Simulation summary

## triclinic CaAsP2 (P-1)
HSE06 results
calculated VBM–CBM gap: 1.05 eV

## Ca2VO3 (Immm), neutral V-on-Ca antisite, 36-atom cell
PBEsol results
calculated largest gap near EF: 0.862 eV
calculated highest occupied to lowest unoccupied eigenvalue gap: 0.862 eV